First-principles data

NiCuIn (Amm2) was studied in rVV10, where its formation energy equals -0.01 eV per atom.

Within PET-OMAD-S (machine-learned potential), ScHfP2 (I41/amd) is found to have a formation energy of -1.48 eV per atom.

TlScCdF6 (P312) was studied in mBEEF, where its formation energy equals -3.11 eV per atom.

Ti2VRh9 (P-3m1) was studied in vdW-DF-C09 (remark: doubtful: it includes the strain energy of another functional's geometry), where its formation energy equals -0.58 eV per atom.

Within DFT-PBEsol, AgCuAl2S2Te2 (C2) is found to have a formation energy of -0.49 eV per atom.

ordered Cd0.75Hg0.25Se (I-42m) was studied in PET-OMAD-S (machine-learned potential), where its formation energy equals -0.47 eV per atom.

ordered YOCl0.5I0.5 (P4mm) was studied in DFT-r2SCAN, where its formation energy equals -3.27 eV per atom.

Ni6GeSi2 (P-62m) was studied in DFT-r2SCAN, where its formation energy equals -0.42 eV per atom.

Within MACE-MPA-0 (machine-learned potential), YGaN2 (I-42d) is found to have a formation energy of -0.90 eV per atom.

ordered GeSe0.25Te0.75 (Cmmm) was studied in PET-MAD-S 1.6 (machine-learned potential), where its formation energy equals -0.03 eV per atom.

NbMoS2Se2 (P-6m2) was studied in RPA@r2SCAN, where its formation energy equals -0.99 eV per atom.

CaCuGeSi2 (I4mm) was studied in DFT-HSE06 (remark: doubtful: it includes the strain energy of another functional's geometry), where its formation energy equals -0.19 eV per atom.

MgZn3Hg2S5Se (Cm) was studied in WC (remark: doubtful: it includes the strain energy of another functional's geometry), where its formation energy equals -0.66 eV per atom.

ordered Ta0.5Nb0.5CuSi2 (P4mm) was studied in DFT-r2SCAN, where its formation energy equals -0.41 eV per atom.

ScRhZnAu (Pmmm) was studied in rev-vdW-DF2 (remark: doubtful: it includes the strain energy of another functional's geometry), where its formation energy equals -0.65 eV per atom.

Within DFT-r2SCAN, Cu2AuSbSe4 (I-42m) is found to have a formation energy of -0.14 eV per atom.

Within DFT-r2SCAN, NiRhAl2 (P4/mmm) is found to have a formation energy of -0.88 eV per atom.

Within DFT-HSE06, In3B2As4Sb (R3m) (remark: doubtful: it includes the strain energy of another functional's geometry) is found to have a formation energy of 0.21 eV per atom.

Within optB88-vdW, CdPbF6 (R-3) is found to have a formation energy of -2.16 eV per atom.

Within DFT (LDA), Mg2InHf3Ir6 (Immm) (remark: doubtful: it includes the strain energy of another functional's geometry) is found to have a formation energy of -0.78 eV per atom.

Within BEEF-vdW, MgTaVO2F8 (Cm) is found to have a formation energy of -3.11 eV per atom.

Within DFT-r2SCAN, ordered Mg0.25Cd0.75Se0.25Te0.75 (Cm) is found to have a formation energy of -0.73 eV per atom.

HfMnAuRh (F-43m) was studied in DFT-PBEsol, where its formation energy equals -0.32 eV per atom.

Within DFT-PBEsol, W2IrCo (I4/mmm) is found to have a formation energy of -0.14 eV per atom.